Within HISS, a Ta-on-Hf substitution (TaHf) in o-HfO2 (No. 29) (spin state with total moment 1 μB for defect charge -2 and 0 μB for defect charge -3, metastable form of the defect at charge -3) (remark: one charge is never the lowest (negative U); a lower electronic state was found; such values missed their lab check) is found to have a vertical absorption energy for exciting an electron from the defect at charge -3 to the conduction band of 2.23 eV and a vertical PL energy, valence band hole captured by the defect at q = -3 of 4.74 eV.
An interstitial Cu atom (Cu_i) in alpha-quartz SiO2 (μ_tot(q = +1) = 0 μB, μ_tot(q = 0) = 1 μB) was studied in HISS (remark: one charge is never the lowest (negative U); such values missed their lab check), where its vertical absorption energy for exciting an electron from the defect at charge 0 to the conduction band equals 4.68 eV and its vertical PL energy, valence band hole captured by the defect at q = 0 equals 4.30 eV.
Within hybrid DFT (HSE06), a Si–vacancy defect pair (SiGa–VO) in ZnGaInO4 (No. 10) (cation-ordered model, O sublattice site surrounded by 1 Ga + 3 In at 2.15 Å on average, spin moment 1 μB at charge +2 and 0 μB at charge +1, higher-energy local minimum at charge +1) (remark: one charge is never the lowest (negative U); the pair isn't bound at some charges; such energies were too low in their lab check) is found to have a vertical absorption energy for exciting an electron from the defect at charge +1 to the conduction band of 1.30 eV and a vertical PL energy, valence band hole captured by the defect at q = +1 of 1.72 eV.
An O-on-N substitution (ON) in β-Si3N4 (3-fold Si-coordinated N site, mean distance 1.73 Å, total magnetic moment 0 μB for q = +1 and 1 μB for q = 0) was studied in DD-r2SCAN (remark: one charge is never the lowest (negative U); such values missed their lab check), where its vertical absorption energy for exciting an electron from the defect at charge 0 to the conduction band equals 5.11 eV and its vertical PL energy, valence band hole captured by the defect at q = 0 equals 1.84 eV.